Simulation summary

Cd2HgMgSe4 (space group Pmm2, No. 25) by MACE-MPA-0 (machine-learned potential) → formation energy per atom -0.68 eV per atom
BiCa2O6Ta (space group I4/m, No. 87) by GGA-PBEsol → mean atomic volume 14.0 Å³ per atom
NbReS2Se2 (space group P-6m2, No. 187), ε_[1-100] = -2%, uniaxial by rev-vdW-DF2 → mean atomic volume 19.7 Å³ per atom
ordered NiGe0.5Si0.5 (space group P21, No. 4), under biaxial strain of +1.2% in the (001) plane by GGA-PBEsol → DOS within ~0.2 eV of EF 0.368 states/eV per atom, strain energy per atom 1.639 meV per atom, mean in-plane normal stress in the tension-positive convention 1.913 GPa
NbS8TaW2 (space group Pmm2, No. 25), under biaxial strain of +1.5% in the (010) plane by GFN1-xTB (tight binding) → DOS within ~0.4 eV of EF 0.538 states/eV per atom, strain energy per atom 5.068 meV per atom, mean in-plane normal stress in the tension-positive convention 2.806 GPa
BaSrMo2O6 (space group P4/mmm) by DFT-LDA (remark: doubtful: it includes the strain energy of another functional's geometry) → formation energy per atom -2.83 eV per atom
GaLi2Ni3 (space group R-3m, No. 166) by GGA-PBEsol → wavenumber of the lowest-lying optical phonon at the Brillouin zone centre (negative if imaginary) 100.0 cm-1
Bi2Ge2Te5 (space group R3m, No. 160), +2.25% biaxial strain parallel to (0001), zero out-of-plane strain by rev-vdW-DF2 → avg. NN distance rNN 3.008 Å, shortest center-to-vertex distance in the Ge coordination polyhedron 2.870 Å, longest Ge bond length in the first coordination shell 2.878 Å
wurtzite aluminum antimonide (space group P63mc, No. 186) by PBE+D4 → calculated energy band gap 1.03 eV [expt.: AlSb (zincblende, F-43m): band gap 1.58 eV (300 K)]
GeSiO4 (space group Pmmm) by GGA-PBEsol → calculated energy band gap 3.02 eV
AsBrCoZn (space group R3m, No. 160), under biaxial strain of +1.2% in the (0001) plane by PET-MAD-S 1.6 (machine-learned potential) → mean atomic volume 21.1 Å³ per atom
BiIO2Sr (space group Cmcm, No. 63), under biaxial strain of +0.5% in the (010) plane by GGA-PBEsol → longest I bond length in the first coordination shell 4.509 Å, (010) out-of-plane strain -0.507 %